formula; symmetry; method; density of states within about 0.2 eV of the Fermi energy [states/eV per atom]; spin polarisation in the vicinity of the Fermi level [%]; largest local magnetic moment (spin contribution) [μB]; observed
ErAl2; Fd-3m; WC; 5.274; -90.14; 2.443; ordered moment 8.8 μB (for Er, neutron diffraction)
WVS2Se2; P3m1; DFT (LDA); 0.407; -22.75; 0.537; -